Simulation summary

ωB97X-D3(BJ) run on gaseous ZrMeF, name: fluoro(methyl)zirconium (remark: a ground state's spin is unsure) finished: Zr–C distance = 2.214 Å, Zr–F distance = 1.915 Å, C–Zr–F interatomic angle = 123 deg
ωB97X-D3(BJ) run on gaseous ZrMeF2⁻, singlet, anion of: difluoro(methyl)zirconium finished: Zr–C distance = 2.258 Å, Zr–F distance (center to ligand) = 1.958 Å, min ∠C-Zr-F = 116 deg, largest angle subtended at Zr by C and F = 120 deg, F-Zr-F bond angle = 125 deg